Computed values

r²SCAN predicts that Sr3SiS (Imma) has a K_0 of 34 GPa.
SevenNet-0 (machine-learned potential) predicts that HfMgSc2 (R-3m) has a Hill shear modulus of 13.78 GPa, a Young's modulus (Voigt–Reuss–Hill average) of 38.09 GPa, a stiffness matrix element C11 of 64.28 GPa, a stiffness matrix element C12 of 40.10 GPa, a stiffness matrix element C13 of 48.89 GPa and a stiffness matrix element C33 of 98.07 GPa.